PBEsol ΔSCF on r²SCAN+rVV10 geometries gives a surface O atom (bonded to H and Si, and to Ta of the adsorbate; donating an H bond to O; 0.1 Å above the adsorbate-free surface's top heavy atom) beside intact adsorbed TaI5 on low-cristobalite SiO$_{2}$ (101) facet terminated by single silanols at 4.9/nm² (at a coverage of 0.61/nm²) (remark: its lab check passed, but had no case like this) an E$_{B}$(O 1s) (adsorbate-free surface E$_{vac}$ = 0, calibrated to one experimental line) of 539.08 eV and an O 1s CLS relative to the substrate component of 1.13 eV. PBEsol ΔSCF on r²SCAN+rVV10 geometries gives a surface O atom (bonded to 2 Hf; level with the adsorbate-free surface's top heavy atom) beside intact adsorbed SiMe2(NMe2)2 on HfO$_{2}$(001) (monoclinic, clean surface) (at a coverage of 0.95/nm²) (remark: its lab check passed, but had no case like this; the surface is metastable, as it has a lower form; a bond of the surface opens) an E$_{B}$(O 1s) (adsorbate-free surface E$_{vac}$ = 0, calibrated to one experimental line) of 535.13 eV and an O 1s CLS relative to the substrate component of -1.06 eV.